Computed values

## low-density a-InGaZnO4 model with ρ = 5.24 g·cm⁻³, Ga atom (neighbours O at 1.80, 1.85, 1.87 and 1.99 Å; nearest metal Zn at 2.86 Å; 2.53 Å from the defect) at an O vacancy (charge +2; the missing O was bonded to 1 In, 1 Ga and 1 Zn; nearest metals In at 1.8 Å, Zn at 2.1 Å, Ga at 2.5 Å, Zn at 2.8 Å and Zn at 3.1 Å)
DFT (r2SCAN) results
remark: not checked against measurements; a learned potential made the glass; includes a lasting rearrangement of the glass; without the cell's charged background, about 0.2 eV higher per unit of positive charge; with the core hole its sign may differ
Ga 1s binding energy shift without final-state effects, relative to the Ga average in the defect-free film: 0.56 eV
initial-state contribution to the Ga 1s binding energy shift, referenced to the same atom with no defect present: 0.77 eV